Simulation summary

Crystal & System & Method & Remark & Result \\
\hline
Ni-substituting Ta at the [001] symmetric tilt Σ5 (310) grain boundary in CsCl-type NiAl & solute swapped for a Ni atom 1.4 Å from the plane of the boundary, one per 0.78 nm² of boundary area & r2SCAN meta-GGA & not checked against measurements & segregation energy from a substitutional site in bulk NiAl (negative if bound) -0.89 eV \\
Cu on Al sites at the coincidence-matched interface of N-terminated wurtzite AlN(000-1) with NiAl(110) & area per solute 0.93 nm², supercell with 8:11 surface cells, rotation angle 12.4°, in-plane strains in AlN of 3.7% and -2.7% & RPBE & not checked against measurements; an idealized interface, with no sites tried inside the AlN & segregation energy from a substitutional site in bulk NiAl (negative if bound) (most stable site) -0.29 eV \\